| crystal | space group | case | functional | remark | result |
|---|---|---|---|---|---|
| Cd5Ga3 | No. 47 | - | PBEsol+D3 | doubtful | density of states within about 0.2 eV of the Fermi level 0.345 states/eV per atom |
| Pb2SbTaO6 | No. 123 | - | r2SCAN | - | density of states within about 0.2 eV of the Fermi level 0.186 states/eV per atom |
| WIrO6 | P4/mmm | +1.2% uniaxial strain along [001] | PBEsol | - | density of states within about 0.2 eV of the Fermi level 0.401 states/eV per atom; energy relative to the unstrained cell 3.301 meV/atom; uniaxial stress, positive in tension 6.690 GPa |
| HfTa2Nb2Ge5 | No. 160 | - | rVV10 | - | density of states within about 0.2 eV of the Fermi level 0.508 states/eV per atom |
| B1 cadmium telluride | - | uniaxial strain ∥ [110]: -0.75% | r2SCAN | - | density of states within about 0.2 eV of the Fermi level 0.339 states/eV per atom; mean Fermi velocity 5.101 10⁵ m/s; energy relative to the unstrained cell 0.297 meV/atom; uniaxial stress, positive in tension -0.404 GPa |
| Ti3Co3Ge2Si | No. 174 | - | LDA (VWN) | - | density of states within about 0.2 eV of the Fermi level 0.780 states/eV per atom |
| InBPSb | Pmm2 | - | LDA | - | density of states within about 0.2 eV of the Fermi level 0.473 states/eV per atom |
| AlBCS | No. 156 | - | r2SCAN+rVV10 | - | density of states within about 0.2 eV of the Fermi level 0.268 states/eV per atom; mean Fermi velocity 6.894 10⁵ m/s |
| VMoN2 | No. 194 | lattice fixed to that of CrMoN2 | LAK | - | density of states within about 0.2 eV of the Fermi level 0.264 states/eV per atom |
| AuNiPdSn | No. 156 | under biaxial strain of +2.4% in the (11-20) plane, other dimensions fixed | PBE | - | density of states within about 0.2 eV of the Fermi level 0.543 states/eV per atom; mean Fermi velocity 4.546 10⁵ m/s; energy relative to the unstrained cell 14.79 meV/atom; mean in-plane stress, positive in tension 4.640 GPa |
| FeNiB2 | No. 31 | +2% (001) biaxial strain | LDA | doubtful | density of states within about 0.2 eV of the Fermi level 0.306 states/eV per atom |
| Hf6BiSb | P-6m2 | - | RPBE | - | density of states within about 0.2 eV of the Fermi level 1.237 states/eV per atom |